An O atom (bonded to 2 In and 1 Ga at 1.85 to 2.17 Å) in amorphous InGaZnO_x (In/Ga/Zn molar ratio 1/4/1) (melt-quench model no. 1, without defects) was studied in r2SCAN (remark: such values missed their lab check; a learned potential made the glass), where its NQCC C_Q for ¹⁷O equals 5.91 MHz and its asymmetry η<sub>Q</sub> of the quadrupole coupling tensor equals 0.49.

Within HSE06 on r²SCAN geometries, a Ga atom (bonded to 4 O; 3.28 Å from the defect) at an O vacancy holding one H (charge +1; as H on metal; the missing O was bonded to 4 In; nearest metals In at 2.1 Å, In at 2.2 Å, In at 2.3 Å, Ga at 3.3 Å and In at 3.6 Å) in amorphous In-Ga-O with In:Ga = 1:2 (remark: such values missed their lab check; a learned potential made the glass) is found to have a quadrupole interaction constant C_Q of the ⁷¹Ga nucleus of 4.5 MHz.

an O vacancy in amorphous In-Ga-Zn oxide (In:Ga:Zn = 1:2:1) (mean over 4 sites with 2 Ga + 1 Zn around the O site) was studied in HSE06 (remark: a learned potential made the glass; not checked against measurements; the RPA puts such levels lower in energy), where its (2+/0) level's depth below the conduction band minimum equals 0.38 eV, its CTL (+2/0) depth from the CBM, including any downhill hop at each charge equals 0.07 eV and its ε(+2/0) below the CBM, with both charge states at the same site equals 0.38 eV.

Within HSE06, Co on Si's site in diamond cubic Si (Fd-3m) (net spin 1 μB at charge 0 and 2 μB at charge -1) (remark: may be a broken-symmetry spin state; from an extrapolated curve; such barriers missed their lab check, and real ones can be far lower) is found to have a classical barrier for electron capture at charge state 0 (configuration-coordinate diagram) of 0.49 eV and a classical hole trapping barrier from configuration-coordinate potential energy curves, defect charge -1 before capture of 0.43 eV.

The inversion domain boundary of Holt's type on (10-10) in GaP (#186) (translated along the interface relative to the ideal geometry) was studied in r2SCAN (remark: not checked against measurements), where its fault energy per unit area equals 547 mJ/m².

Interstitial F in cubic BAs (F-43m) (charge -1, no free-carrier scattering) was studied in HSE06 (partly with r²SCAN force constants) + T-matrix and Boltzmann transport (remark: the same calculation in r2SCAN missed its lab check on dopants that give free carriers), where its defect concentration for a 10% reduction in lattice thermal conductivity at 300 K equals 1.4e+18 per cm³ and its defect concentration for a 50% reduction in lattice thermal conductivity at 300 K equals 1.5e+19 per cm³.

An O atom (bonded to C, and to 2 Mo of the surface; one of 2 alike) of intact adsorbed tricarbonyl(2,3-dimethylbutadiene)ruthenium on clean Mo(110) (0.89 nm⁻² coverage) was studied in PBEsol ΔSCF on r²SCAN+rVV10 geometries (remark: its lab check passed, but had no case like this; at best metastable, as a reacted form is lower), where its O 1s core-level binding energy relative to E<sub>F</sub> (calibrated against one experimental peak) equals 531.54 eV.

Within PBEsol + Landauer transport, 7 O atoms/nm² at the interface between MnP-type NiSi(010) and MnP-type NiSi(010) (sequence from the lowest layer up, close-packed atomic rows parallel to each other) (remark: the same calculation in r2SCAN missed its lab check on sharp joins of pure metals; an idealized interface) is found to have a Sharvin-corrected specific resistance of 2.34 fΩ m², a mean reflection coefficient for electrons of 57.1 % and a Landauer G/A of 0.2440 ×10¹⁵ S/m².

Within RPBE//rev-vdW-DF2, O<sub>2</sub> adsorbed on the (111) face of iridium after preadsorption of 1.9 C5H4CH3 groups per nm² (1.61 nm² surface supercell) (remark: the same calculation in rev-vdW-DF2 missed its lab check on clean surfaces; the clean surface's cell may differ in width) is found to have a change in adsorbate binding energy from the clean surface (positive = weakened, negative = strengthened) of -0.08 eV.

Within transition-state theory on HSE06-D3(BJ)//r²SCAN+rVV10, the reaction O-H* + RuCp2 → O-Ru(C5H5)* + CpH (RuCp2 = bis(cyclopentadienyl)ruthenium) on a-Al<sub>2</sub>O<sub>3</sub> with a surface OH coverage of 7.2 per nm² (lateral cell area 1.11 nm², under 10 Pa of gas) (remark: r2SCAN+rVV10 missed its lab check on sticking probabilities; one patch of a glass that a learned potential made; the slab has a lower form) is found to have an activation energy for reaction out of the adsorbed state from the Arrhenius equation at 250 °C of 2.29 eV, a log10(k/s⁻¹) from the adsorbed state at 250 °C of -10.3, a log10 k<sub>r</sub> (reverse reaction, k<sub>r</sub> in s⁻¹) at 250 °C of 8.3 and a log10 of the reactive sticking coefficient at 250 °C of -18.2.

Within r2SCAN, Re on C's site in C (Fd-3m) (in its lowest form at each charge) is found to have a defect relaxation volume in charge state +1 at E<sub>F</sub> = E<sub>VBM</sub> of 14.8 Å^3, a ΔV<sub>rel</sub> (q = +1, E<sub>F</sub> = E<sub>C</sub>) of 15.6 Å^3, a gradient of formation energy against tensile biaxial strain, (001) plane, charge +1, p-type limit (E<sub>F</sub> at VBM) of -743 meV/% and a dE^f/dε under [110] uniaxial tension, charge state +1, E<sub>F</sub> = E<sub>V</sub> of -366 meV/%.

the aqueous-phase reaction between H<sub>2</sub>O and GeH(OH)(SiH<sub>3</sub>)<sub>2</sub> forming H<sub>2</sub> and Ge(OH)<sub>2</sub>(SiH<sub>3</sub>)<sub>2</sub> (undissociated species, c = 1 mol/L, pure H2O as implicit solvent only) was studied in LC-ωPBE-D3(BJ)/SMD//B3LYP-D4 (remark: checked against only a few measurements), where its ΔG<sub>rxn</sub> at 25 °C equals -10.8 kJ mol⁻¹.